First-principles data

Compound; Space group; System; measured; Functional; Result
La2GeI2; R-3m; -; -; hybrid DFT (HSE06); theoretical minimum direct band gap 0.77 eV
Cd3(OH)6·2H2O; C2/m, monoclinic; -; -; r2SCAN+D4; theoretical minimum direct band gap 2.76 eV
NaLi2TaSe4; P-42m, tetragonal; -; -; hybrid DFT (HSE06); theoretical minimum direct band gap 3.59 eV
MoSe2; P-62c, hexagonal; -; MoSe2 (P63/mmc): smallest direct gap 1.42 eV (bulk); optB86b-vdW; theoretical minimum direct band gap 1.13 eV
K2PdF4; P4/mmm, tetragonal; no spin; -; r2SCAN+rVV10; theoretical minimum direct band gap 1.79 eV
CaY2Se4; R-3m, rhombohedral; -; CaY2Se4 (Yb3Se4 type): density 4.47 g/cm³ (X-ray); HSE06+D3; "theoretical minimum direct band gap 3.05 eV; density 4.82 g/cc; decomposition energy (negative if stable) 91 meV per atom"
KLaHfO4; P-42_1m, tetragonal; -; -; hybrid DFT (HSE06); theoretical minimum direct band gap 5.61 eV
HfSnO4; Pnc2, orthorhombic; -; -; hybrid DFT (HSE06); theoretical minimum direct band gap 4.80 eV
BaIn2As2; P6_3/mmc, hexagonal; -; -; hybrid DFT (HSE06); theoretical minimum direct band gap 0.08 eV
Li2BaSiSe4; I-42m; -; band gap 2.47 eV (tetragonal); hybrid DFT (HSE06); theoretical minimum direct band gap 2.84 eV
ZnThN2; P3m1, trigonal; -; -; HSE06+D3; "theoretical minimum direct band gap 3.37 eV; density 8.97 g/cc; decomposition energy (negative if stable) 91 meV per atom"
YSiAs2F13; P1; -; -; hybrid DFT (HSE06); theoretical minimum direct band gap 7.07 eV